orthorhombic Zr2TiV6Mn3 (Immm) (+1% uniaxial strain along [001]) was studied in DFT-HSE06, where its density of states within about 0.4 eV of the Fermi energy equals 0.661 states/eV per atom, its E(ε) − E(0) equals 1.220 meV atom⁻¹ and its σ (uniaxial, tension positive) equals 2.755 GPa.